Computed values

Q: What does DFT (LDA) give for the yttrium nickel antimonide YNi₄Sb₂ (P4₂/mnm, tetragonal) (remark: doubtful: it includes the strain energy of another functional's geometry)?
A: The formation energy is -0.45 eV/atom.

Q: What does DFT (LDA) give for the (001) facet of ruthenium nickel silicide RuNiSi (Pnma, orthorhombic) (10.4 Å film)?
A: The theoretical band gap is 0.00 eV.

Q: What does r2SCAN+D3(BJ) give for the (001) surface of Li2WO4-IV (C2/c) (12.5 Å film)?
A: The electron affinity is 3.19 eV.

Task: estimate the DFT-HSE06 result for the (110) surface of HfZrMoZn (P4mm) (11.9 Å film).
Answer: work function 4.30 eV

Task: estimate the r2SCAN+D3(BJ)-ATM result for a neutral Pd interstitial in BaPt4Pd8 (C2/m) (26-atom cell, from the pure elements).
Answer: formation energy 1.49 eV

Q: What does mBEEF give for Mg incorporated on the Ca sublattice (next to 8 Au, 4 Bi and 2 Ca) in Ca₂Au₃Bi intermetallic (P6/mmm, hexagonal) (25% Mg) (remark: doubtful)?
A: The density of states within about 0.4 eV of the Fermi level is 0.303 states/eV per atom.

Task: estimate the PET-MAD-S 1.6 (machine-learned potential) result for a neutral Sn monovacancy (site 1 of 3) in Mg₆Sn₅Bi intermetallic (C2/m, monoclinic) (24-atom cell, from the pure elements) (remark: doubtful: it relaxed to a cell whose proportions differ from the given one's by over 8%).
Answer: formation energy 0.57 eV

Task: estimate the DFT-PBEsol result for a (100) slab of Ta₇Mo intermetallic (about 9 Å thick ({110} on the underlying cubic axes)).
Answer: lattice constant a 4.606 Å, lattice constant b 13.06 Å, mean distance to the nearest neighbour 2.717 Å and height between the outermost atoms 6.887 Å